Calculated properties

formula	space group	case	method	calculated band gap E$_g$ [eV]
tetragonal Na$_2$AgPO$_4$	I$\bar{4}$2m	-	PBEsol	1.57
(010)-oriented orthorhombic GeSi$_3$C$_3$Sn surface	Amm2	10.3 Å thick film	HISS	0.00